DFT results

a bilayer of α-In2Se3-type Ga2S3 (fourfold side down) with its upper layer shifted 7/12 of the cell's long diagonal from AbBcA AcCbA stacking, sites lettered from the bottom, anions in capitals, AbBcA BaAcB is at 1/3 by r²SCAN+rVV10 (remark: not checked against measurements) => energy relative to AbBcA BaAcB stacking 9.79 meV per unit cell, vdW gap d_vdW (atomic plane to atomic plane) 3.235 Å, Δφ (electrostatic potential in vacuum, above minus below) -3157.1 mV
an isolated pair of neutral Cd and Te atoms, lowest electronic state found by scalar-relativistic r²SCAN => highest occupied orbital eigenvalue εH at 0.8 Å -2.20 eV, highest occupied orbital eigenvalue εH at 0.9 Å -2.08 eV, highest occupied orbital eigenvalue εH at 1 Å -4.68 eV, highest occupied orbital eigenvalue εH at 1.1 Å -6.17 eV, highest occupied orbital eigenvalue εH at 1.2 Å -6.76 eV, highest occupied orbital eigenvalue εH at 1.3 Å -6.75 eV
polar orthorhombic (Pca21) ZrO2 with Gd on 6.25% of the cation sites and compensating vacancies on 1.56% of the O sites, +2% biaxially strained (001) film, disorder represented by a single Zr30Gd2O63 SQS, concerted polarization flip via Pbcm as the oxygens pass between cations from one side of their plane to the other by r²SCAN+rVV10 (remark: not checked against measurements) => ferroelectric switching barrier 150.5 meV per formula unit, E_reversed − E_initial (dopants fixed in place) 14.1 meV per formula unit, ½ΔP on switching, c-axis component 69.8 μC/cm²
amorphous Si3N4 with 4.3 NH2 and 4.3 NH per 100 Å² of surface, reaction RuO4 → RuO4* (in which the surface's Si-N bond parts) at a full inhibitor layer of pivalic acid (bound by tBuCOOH + NH2* → C5H9O2* + NH3; 3.4 per nm²), surface cell area 1.16 nm², p = 10 Pa by transition-state theory on optB88-vdW//r²SCAN+rVV10 (remark: not checked against measurements; a structure isn't fully relaxed; from a constrained structure, not a true saddle; its edge-sharing tetrahedra may be unusually reactive; its electronic state is in doubt; one patch of a glass that a learned potential made; other bonds change too; the slab has a lower form; with estimated vibrations) => log10 k_fwd (k_fwd in s⁻¹, adsorbed reactant) at 250 °C -28.6
bare Co(0001), F atom (in F5Mo; bonded to Mo, and to 2 Co of the surface; one of 2 alike) of the adsorbed product of the step MoF6 → MoF5* + F*, coverage 1.19 per nm² by RPBE ΔSCF on r²SCAN+rVV10 geometries (remark: its lab check passed, but had no case like this; the product may have lower forms) => F 1s BE (vs. EF, one-point calibration to experiment) 683.69 eV
non-crystalline Ga-Zn oxide of metal composition Ga:Zn = 2:1, O atom (bonded to 2 Ga and 1 Zn; 3.20 Å from the defect) at an O vacancy holding two H (charge +2; as one H on metal and a hydroxyl; the missing O was bonded to 3 Ga; nearest metals Ga at 1.6 Å, Ga at 2.0 Å, Ga at 2.7 Å, Ga at 3.4 Å and Ga at 3.4 Å) by r2SCAN (remark: such values missed their lab check; a learned potential made the glass; includes a lasting rearrangement of the glass) => ¹⁷O quadrupolar coupling constant C_Q 5.68 MHz, electric field gradient asymmetry parameter 0.51
Sc at the Σ9 (221)[1-10] symmetric tilt grain boundary in fcc Cu, on Cu sites, solute coverage 5.21 atoms/nm² by r²SCAN + Landauer transport (remark: this method missed its lab check on pure metals' clean boundaries; the solute changed the boundary's structure; may not be converged) => segregation-induced change in GB specific resistance 0.255 fΩ m², ASR (area-specific resistance) 0.505 fΩ m², ⟨R⟩, average electron reflection probability 36.5 %, conductance per area from the Landauer formula 0.7240 ×10¹⁵ S/m²
interstitial H in amorphous In-Ga oxide (In:Ga = 1:2), 180-atom sample no. 5 by HSE06 + transition-state theory with r²SCAN prefactors (remark: a learned potential made the glass; the activation energy is too high, to judge by measurements) => lg(D / cm² s⁻¹) at 100 °C, Fermi level at EC, with trapping at charge -1 -18.2, lg(D / cm² s⁻¹) at 200 °C, Fermi level at EC, with trapping at charge -1 -14.5, lg(D / cm² s⁻¹) at 300 °C, Fermi level at EC, with trapping at charge -1 -12.1, lg(D / cm² s⁻¹) at 400 °C, Fermi level at EC, with trapping at charge -1 -10.4
cation–anion co-doped tetragonal Hf0.5Zr0.5O2 (P42/nmc) with V on 6.25% of cation sites and N on 3.12% of anion sites, zero stress, one Hf15Zr15V2O62N2 special quasirandom structure (SQS) by LDA (remark: not checked against measurements) => shortest lattice parameter of the pseudocubic cell 5.010 Å, intermediate-length cell edge in the pseudocubic setting 5.017 Å, longest pseudocubic lattice constant 5.129 Å
SiF2I* dissociation to SiF2* and I* on NiSi(010) with mixed Ni/Si termination (indexed with b < a < c) by harmonic transition-state theory on optB88-vdW//rev-vdW-DF2 (remark: the same calculation in rev-vdW-DF2 missed its lab check on barriers) => log₁₀ of the forward rate constant kf (s⁻¹) at 200 °C 10.5, log₁₀ of the forward rate constant kf (s⁻¹) at 300 °C 10.9, log₁₀ of the forward rate constant kf (s⁻¹) at 400 °C 11.1, log10(k_rev/s⁻¹) at 300 °C, per site at unit coverages 6.2
Al(CH3)_ads + H_ads → Al_ads + CH4_ads on the (110) surface of tungsten by rev-vdW-DF2 (remark: this method missed its lab check) => Ea relative to separately adsorbed reactants 1.96 eV
the gas-phase reaction Al(N(CH3)2)2(iPr-amd) → AlH(N(CH3)2)(iPr-amd) + CH3NCH2, iPr-amd: N,N'-diisopropylacetamidinate by PBE0-D3(BJ) (remark: not checked against measurements) => enthalpy of reaction at 298 K 175.1 kJ/mol, entropy change of the reaction at 298 K and 1 bar 177 J/(mol K)
bare (0001)-oriented ruthenium surface, C atom (in C3NiO3; bonded to O and Ni) of the adsorbed product of the step Ni(CO)4 → Ni(CO)3* + CO*, adsorption density 0.99 nm⁻² by r²SCAN ΔSCF on r²SCAN+rVV10 geometries (remark: not checked against measurements; the product may have lower forms) => XPS chemical shift of C 1s vs. C bonded to O and Ni in the free Ni(CO)4 molecule, corrected by adding the adsorbate-free surface's work function -3.18 eV, initial-state part of the C 1s shift (relative to C bonded to O and Ni in gaseous Ni(CO)4, after adding the adsorbate-free surface's work function) -0.15 eV, final-state (screening) part of the C 1s shift (relative to C bonded to O and Ni in gaseous Ni(CO)4, after adding the adsorbate-free surface's work function) -3.03 eV
isolated neutral In–Sb atom pair, lowest potential curve found, separated-atom asymptote set to zero by scalar-relativistic Hartree-Fock (remark: not checked against measurements) => interaction energy ΔE_int at 2.4 Å 0.535 eV, interaction energy ΔE_int at 2.6 Å -0.183 eV
NH2 adsorbed on Si-terminated tetragonal WSi2(112) by RPBE//rev-vdW-DF2 (remark: the same calculation in rev-vdW-DF2 missed its lab check) => E_form using NH3 gas and H2 gas as references -0.77 eV
initially bare α-Al2O3(0001), after replacing 0.7 O per nm² by 2 Br each, 1.37 nm² cell by r²SCAN+rVV10 => total number of ruptured back bonds in the cell 0.0